First-principles data

MgCd3O4 (space group P-43m), -1.5% uniaxial strain along [110]
functional: HSE12
calculated lowest direct band-gap energy E_dir: 2.247 eV
strain energy: 0.839 meV atom⁻¹
uniaxial stress (tension positive): -1.205 GPa

W2Ti2S7Se (space group P3m1), +3% biaxial strain in the (0001) plane
functional: r²SCAN+D3(BJ)
electronic density of states near the Fermi level (within about 0.4 eV): 0.306 states/eV per atom
strain energy: 25.84 meV atom⁻¹
mean in-plane stress σ_∥ (positive = tensile): 6.958 GPa

ordered Cu2HgSi0.5Ge0.5S4 (space group Pm, #6), +1% uniaxial strain along [100], other dimensions held
functional: DFT-HSE06
⟨d_NN⟩: 2.271 angstrom
d_min(Hg–first shell): 2.551 angstrom
longest Hg bond length in the first coordination shell: 2.598 angstrom

SrLu2Se4 (space group Fd-3m, #227)
functional: SOGGA
volume per atom: 30.0 Å3/atom